Simulation summary

SnGeS3 (space group P21/c), sheet, 1 layer | HSE | conduction band minimum below the vacuum level 3.50 eV
monoclinic ordered Sc$_{0.25}$Al$_{0.75}$N (space group Cm), (010)-oriented surface, thickness t = 6.5 Å | GGA-PBE | conduction band minimum below the vacuum level 2.52 eV
tetragonal FH$_{3}$Na$_{4}$ (space group P4/mmm), (110)-oriented surface, thickness t = 9.5 Å | GGA-PBEsol | conduction band minimum below the vacuum level 0.86 eV
Ga2O3 (space group R-3), (11-20) surface, 7.6 Å film | r²SCAN+D4 | conduction band minimum below the vacuum level 5.22 eV; vs measured: Ga2O3 (C2/m): electron affinity 4 eV (approximate)
rhombohedral CGa$_{2}$S (space group R3m), (11$\bar{2}$0)-oriented surface, thickness t = 3.5 Å | HSE06@PBE | conduction band minimum below the vacuum level 3.63 eV
orthorhombic lithium metagermanate (space group Cmc2$_{1}$), (100)-oriented surface, thickness t = 9.7 Å | r²SCAN | conduction band minimum below the vacuum level 1.94 eV
orthorhombic ordered GeS$_{0.5}$Se$_{0.5}$ (space group Pmc2$_{1}$), nanosheet, 3-layer-thick film | GGA-PBEsol (remark: doubtful) | conduction band minimum below the vacuum level 3.55 eV
trigonal SSeW (space group P$\bar{3}$m1), nanosheet, 3-layer-thick film | DFT-LDA (remark: doubtful) | conduction band minimum below the vacuum level 4.54 eV